According to r2SCAN meta-GGA, CeIrH4 (C2/c) has an n-type DOS effective mass of 0.87 m₀, a N_C (300 K) of 2e+19 per cm³, a CB1–CB2 separation within the CBM spin channel of 0.41 eV, a density-of-states mass m_d* for holes of 41 m₀, a valence-band effective DOS at room temperature of 6.6e+21 per cm³ and a ΔE to next VB (same spin) of 0.02 eV.
At the r2SCAN meta-GGA level, Cs2KReO4 (I-4) shows an n-type DOS effective mass of 1.3 m₀, a N_C (300 K) of 3.6e+19 per cm³, a splitting between the lowest and second-lowest conduction bands of 0.36 eV, a hole effective mass of 4.8 m₀, a density-of-states mass m_d* for holes of 11 m₀ and a valence-band effective DOS at room temperature of 9.3e+20 per cm³.
According to r²SCAN+rVV10, CsAg2AuS2 (C2/m) has an n-type DOS effective mass of 1.0 m₀, a N_C (300 K) of 2.5e+19 per cm³, a splitting between the lowest and second-lowest conduction bands of 0.51 eV, a hole effective mass of 0.57 m₀, a density-of-states mass m_d* for holes of 0.61 m₀ and a valence-band effective DOS at room temperature of 1.2e+19 per cm³.
According to r²SCAN+rVV10, Ga2SeS2 (I4_1md) has an n-type DOS effective mass of 1.3 m₀, a N_C (300 K) of 3.6e+19 per cm³, a splitting between the lowest and second-lowest conduction bands of 0.15 eV, a hole effective mass of 2.1 m₀, a density-of-states mass m_d* for holes of 3.4 m₀ and a valence-band effective DOS at room temperature of 1.5e+20 per cm³.
According to r²SCAN+U, vanadium(IV) oxide (C2/m) has an n-type DOS effective mass of 4.4 m₀, a N_C (300 K) of 2.3e+20 per cm³, a CB1–CB2 separation within the CBM spin channel of 0.05 eV, an exchange splitting between the conduction band minima of the two spin channels of 0.82 eV, a hole effective mass of 3.5 m₀ and a density-of-states mass m_d* for holes of 2.6 m₀.
According to r²SCAN+rVV10, ZnC6H2O4N2·2H2O (P-1) has an n-type DOS effective mass of 2.0 m₀, a N_C (300 K) of 7e+19 per cm³, a splitting between the lowest and second-lowest conduction bands of 1.17 eV, a hole effective mass of 2.2 m₀, a density-of-states mass m_d* for holes of 3.3 m₀ and a valence-band effective DOS at room temperature of 1.5e+20 per cm³.
According to r2SCAN meta-GGA, SrNbAsO6 (P312) has an n-type DOS effective mass of 0.90 m₀, a N_C (300 K) of 2.2e+19 per cm³, a splitting between the lowest and second-lowest conduction bands of 1.69 eV, a hole effective mass of 8.9 m₀, a density-of-states mass m_d* for holes of 16 m₀ and a valence-band effective DOS at room temperature of 1.6e+21 per cm³.
At the r2SCAN meta-GGA level, Ra2B2O5 (P-1) shows an n-type DOS effective mass of 0.43 m₀, a N_C (300 K) of 7.1e+18 per cm³, a splitting between the lowest and second-lowest conduction bands of 1.16 eV, a hole effective mass of 3.4 m₀, a density-of-states mass m_d* for holes of 3.5 m₀ and a valence-band effective DOS at room temperature of 1.6e+20 per cm³.